First-principles data

compound	space group	case	method	remark	result
the reaction SiIOCH(CH3)2* → SiOCH(CH3)2* + I* on Si-terminated C54-TiSi2(111)	-	-	rev-vdW-DF2	not checked against measurements	ΔEr (each adsorbed species calculated separately) 0.00 eV
non-crystalline In–Ga–Zn oxide with [In]:[Ga]:[Zn] = 2:1:2	-	O atom (bonded to 4 In; 3.42 Å from the defect) at an O vacancy holding one H (charge +1; as H on metal; the missing O was bonded to 2 In, 1 Ga and 1 Zn; nearest metals Zn at 1.9 Å, In at 2.2 Å, Ga at 2.4 Å, In at 2.6 Å and Zn at 3.1 Å)	r2SCAN	such values missed their lab check; a learned potential made the glass	C_Q (e²qQ/h) of ¹⁷O -0.54 MHz; quadrupolar asymmetry parameter ηQ 0.13
RP-structured Sr4Ti3O10	-	(001) film at -2% biaxial strain, space group Cmce, the ideal Ruddlesden-Popper cell's axes a ≤ b	PBEsol	the same calculation in PBEsol on the r2SCAN+rVV10 structure missed its lab check	electronic dielectric constant along a 5.80; optical dielectric constant along the b axis 5.80; high-frequency relative permittivity parallel to the c axis 5.46
step in which adsorbed Al(CH3)3F and adsorbed RhF5 react to give adsorbed Al(CH3)2F and adsorbed Rh(CH3)F5 on Al/Rh-terminated RhAl(110)	-	-	harmonic transition-state theory on rev-vdW-DF2	this method missed its lab check on barriers; only an estimate, as no saddle converged; further bonds break past the saddle	log10 of the forward rate constant in s⁻¹ at 200 °C, per site at unit coverages -3.8; log10 of the forward rate constant in s⁻¹ at 300 °C, per site at unit coverages -0.9; log10 of the forward rate constant in s⁻¹ at 400 °C, per site at unit coverages 1.2; log10 of the site-normalized backward rate constant in s⁻¹ at unit coverages, 300 °C 4.5
the aqueous cleavage of the B-O bond of B(OH)2-OSi(OH)3 (a cluster model of borosilicate glass) by HCl	-	3 further explicit waters, etchant at 1 mol/L, its parts already together, associative path	r²SCAN-D4/SMD//B3LYP-D4	this method missed its lab check; the change with temperature is unreliable	log10(k_Eyring/s⁻¹) per bond at 80 °C with 1 mol/L pre-associated etchant -2.6
amorphous In-Ga-Zn oxide (In:Ga:Zn = 3:1:2)	-	O atom (bonded to 2 In and 1 Ga at 1.83 to 2.21 Å), defect-free, quenched sample 4	LAK on r²SCAN geometries	such values missed their lab check; a learned potential made the glass	C_Q (e²qQ/h) of ¹⁷O 4.61 MHz
CO adsorption complex on O-terminated TiN(111), with the O overlayer continuing the N sublattice at 1 ML and one third of its atoms bonded to H	-	adsorbed as the whole molecule, 1.08 per square nanometre	rev-vdW-DF2	not checked against measurements; an idealized termination	E_slab+ads − E_slab − E_ads,free -0.24 eV
a 2-atom W cluster on β-Si3N4(10-10) with 4.5 NH2 and 4.5 NH per nm²	-	lowest form found, unreacted with the surface	r²SCAN+rVV10	this method missed its lab check; may include a change of the surface itself	excess energy per atom relative to the bulk metal 5.32 eV; per-atom atomisation energy of the adsorbed cluster into gas-phase atoms, leaving the clean slab 3.03 eV
one Au atom on free-standing pristine monolayer 1H-TaS2	-	where it lands	rev-vdW-DF2	-	atoms-in-molecules (AIM) charge on Au 0.22 e; atomic moment of gold by Hirshfeld analysis 0.00 Bohr magnetons; total magnetic moment 0 Bohr magnetons; d_min(Au–S) 2.49 Å; d_min(Au–Ta) 2.94 Å
MoSi2	I4/mmm	randomly placed Mo vacancies, 5.8 per 100 lattice sites, or 17% of the Mo sites, atoms at rest, averaged over directions	r²SCAN + Kubo-Greenwood on PBEsol geometries	not checked against measurements; over 15% unsure, as the sampled cells differ; the cells have too few levels near the Fermi level for a sure extrapolation; the true value may be far higher, owing to localization; it may even be an insulator; the host has few or slow carriers, so it may be off severalfold	residual (zero-temperature) resistivity 1370 μΩ-cm; residual resistivity per unit defect concentration 240 μΩ cm per % of sites
non-polar orthorhombic (Pbcn) HfO2 with Zr on 50% of the cation sites, with the dopants filling adjacent cation planes in turn, normal to the polar phase's a axis	-	no external stress, supercell composition Hf16Zr16O64	r2SCAN	not checked against measurements	energy referenced to the polar Pca21 structure 47.2 meV per formula unit
amorphous TiO2 surface bearing 4.1 OH groups per nm²	-	reaction C4H10O3P* + H2O → BuPO3H2 + OH* at a full inhibitor layer of butylphosphonic acid (bound by BuPO3H2 + OH* → PC4H10O3* + H2O; 3.4 per nm²), 1.46 nm² surface unit cell, gas-phase pressure of 10 Pa	transition-state theory on r²SCAN+rVV10	this method missed its lab check on layers' densities and losses; an unconfirmed saddle; one patch of a glass that a learned potential made; the loss may only thin the layer; the products lie above the transition state; the saddle covers only an earlier part of the step; the saddle covers only part of the step; the top comes before the co-reactant splits; with estimated vibrations	log10 of the net rate per site in s⁻¹ at 150 °C, ignoring competing reactions -11.9; log10 of the net rate per site in s⁻¹ at 250 °C, ignoring competing reactions -9.3; log10 of the net rate per site in s⁻¹ at 350 °C, ignoring competing reactions -7.5; log10 of the net rate per site in s⁻¹ at 450 °C, ignoring competing reactions -6.1